Simulation summary

HfZrCo₂H₆ (space group Amm2, orthorhombic) by r²SCAN → n(H 1s) per atom summed over filled states 1.2, centre of gravity of the occupied H 1s states with respect to the Fermi energy -7.16 eV
LaTiSi₃ (space group P6₃/mmc, hexagonal) by r²SCAN → n(Si 3p) per atom summed over filled states 2.8, centre of gravity of the occupied Si 3p states with respect to the Fermi energy -3.09 eV
half-Heusler TiPtGe by r²SCAN → n(Ge 4p) per atom summed over filled states 3.2, Ge 4p-band center vs. VBM (occupied states) -3.05 eV
HgCrMoF₆ (space group P-31c, trigonal) by r2SCAN+U → n(Hg 5d) per atom summed over filled states 10, Hg 5d-band center vs. VBM (occupied states) -3.48 eV, n(Cr 3d) per atom summed over filled states 3.9, Cr 3d-band center vs. VBM (occupied states) -3.76 eV, n(Mo 4d) per atom summed over filled states 3.8, Mo 4d-band center vs. VBM (occupied states) -3.42 eV
Y2IrCuGa4 (space group Amm2) by r²SCAN → n(Ga 4s) per atom summed over filled states 1.1, centre of gravity of the occupied Ga 4s states with respect to the Fermi energy -6.74 eV, n(Ga 4p) per atom summed over filled states 2.3, centre of gravity of the occupied Ga 4p states with respect to the Fermi energy -3.05 eV
CsKSnO₃ (space group Cmcm, orthorhombic) by r²SCAN → n(Sn 5p) per atom summed over filled states 1.0, Sn 5p-band center vs. VBM (occupied states) -2.89 eV, n(O 2p) per atom summed over filled states 5.1, O 2p-band center vs. VBM (occupied states) -1.45 eV
Sc₄NbGa₃ (space group I4/mcm, tetragonal) by r²SCAN → n(Sc 3d) per atom summed over filled states 1.8, centre of gravity of the occupied Sc 3d states with respect to the Fermi energy -1.38 eV, n(Nb 4d) per atom summed over filled states 4.3, centre of gravity of the occupied Nb 4d states with respect to the Fermi energy -1.82 eV, n(Ga 4s) per atom summed over filled states 1.2, centre of gravity of the occupied Ga 4s states with respect to the Fermi energy -6.47 eV
Y₂NiRh (space group P4/mmm, tetragonal) by r²SCAN → n(Y 4d) per atom summed over filled states 2.1, centre of gravity of the occupied Y 4d states with respect to the Fermi energy -2.35 eV, n(Ni 3d) per atom summed over filled states 8.9, centre of gravity of the occupied Ni 3d states with respect to the Fermi energy -1.72 eV, n(Rh 4d) per atom summed over filled states 8.4, centre of gravity of the occupied Rh 4d states with respect to the Fermi energy -2.52 eV
Co7(TeO3)4Br6 (space group C2/c) by r2SCAN+U → n(Br 4p) per atom summed over filled states 5.6, Br 4p-band center vs. VBM (occupied states) -1.53 eV, n(O 2p) per atom summed over filled states 5.1, O 2p-band center vs. VBM (occupied states) -3.48 eV
La4Zn3Si (space group P4/mmm) by r²SCAN → n(La 5d) per atom summed over filled states 2.5, centre of gravity of the occupied La 5d states with respect to the Fermi energy -1.73 eV, n(La 4f) per atom summed over filled states 0.2, centre of gravity of the occupied La 4f states with respect to the Fermi energy -1.02 eV, n(Zn 3d) per atom summed over filled states 9.9, centre of gravity of the occupied Zn 3d states with respect to the Fermi energy -7.19 eV
IrCuCdH₆ (space group C2, monoclinic) by r²SCAN → n(Ir 5d) per atom summed over filled states 8.1, Ir 5d-band center vs. VBM (occupied states) -3.56 eV, n(Cu 3d) per atom summed over filled states 9.8, Cu 3d-band center vs. VBM (occupied states) -1.93 eV, n(Cd 4d) per atom summed over filled states 10, Cd 4d-band center vs. VBM (occupied states) -8.80 eV
LaNb₄O₆ (space group P4/mmm, tetragonal) by r²SCAN → n(La 5d) per atom summed over filled states 1.0, centre of gravity of the occupied La 5d states with respect to the Fermi energy -6.19 eV, n(La 4f) per atom summed over filled states 0.3, centre of gravity of the occupied La 4f states with respect to the Fermi energy -3.42 eV, n(Nb 4d) per atom summed over filled states 3.5, centre of gravity of the occupied Nb 4d states with respect to the Fermi energy -3.75 eV